Calculated properties

| compound | case | theory | remark | result |
|---|---|---|---|---|
| organosilicate glass (SiCOH) with one methyl group to each Si (modelled as Si22C22O33H66) | reaction Si-CH3 + H2 → Si-H + CH4 of one molecule with one Si-CH3 bond, at one 1.86 Å bond picked for a low transition state, with the attacked Si bonded to 2 O and 2 C, and the leaving C to 3 H and 1 Si at angles of 110°, 111° and 112° to the bond | r2SCAN+rVV10 | the glass is a bond-switching model; other bonds change too | zero-point correction to the transition-state energy (relative to the free gas and the empty glass) 0.13 eV |
| amorphous In-Ga oxide (In:Ga = 2:1) | O atom (bonded to 3 In and 1 Ga; 3.88 Å from the defect) at interstitial H (charge +1; as a hydroxyl; nearest metals In at 2.4 Å, In at 2.6 Å, In at 2.7 Å, In at 2.7 Å and Ga at 2.9 Å) | HSE06 on r2SCAN geometries | such values missed their lab check; a learned potential made the glass; the sign means little, as η is near 1 | quadrupole coupling C_Q of ¹⁷O -1.28 MHz |